Computed values

Calculations on a H-on-P substitution in GaP (charge +2, H relaxed off the site) with PBEsol (remark: rough, as an atom is too loosely held to be harmonic) yield an on-site force constant of H along the softest direction of 0.8 eV/Å², an intermediate principal value of the onsite force-constant tensor Φ_ii of the hydrogen atom of 0.8 eV/Å² and an on-site spring constant k_max of hydrogen in the direction of greatest stiffness of 7.7 eV/Å².

Calculations on a H-on-As substitution in cubic BAs [F-43m] (charge -1, 1 unpaired electron, H relaxed off the site) with HSE06 yield an on-site force constant of H along the softest direction of 2.5 eV/Å², an intermediate principal value of the onsite force-constant tensor Φ_ii of the hydrogen atom of 2.8 eV/Å² and an on-site spring constant k_max of hydrogen in the direction of greatest stiffness of 22.9 eV/Å².